Computed values

A Sb_La center in A-type lanthana (charge +1, spin 1/2, about C3v symmetry, nucleus: Sb with 4 O at 1.99 Å, part of the defect and with the most spin) was studied in DD-PBE0 on HSE06 geometries (remark: this charge is never the stable one), where its quadrupole coupling eQVzz/h of ¹²¹Sb equals 121 MHz and its net spin on the atom (in its Voronoi cell) equals 0.370 electrons.